Computed values

orthorhombic CaY2S4 in Cmcm by r²SCAN shifted to the HSE06 gap => static index of refraction (electronic only) 2.35, high-frequency dielectric constant 5.52, index of refraction at 589 nm 2.48, Δn (long-wavelength limit) 0.047, optical birefringence at 589 nm 0.069, energy at which direct absorption first reaches 1 per micrometre 2.94 eV
rhombohedral MgMnGa2O6 in R3 by r²SCAN+U shifted to the HSE06 gap => static index of refraction (electronic only) 2.10, high-frequency dielectric constant 4.41, index of refraction at 589 nm 2.17, Δn (long-wavelength limit) 0.020, optical birefringence at 589 nm 0.022, constringence 21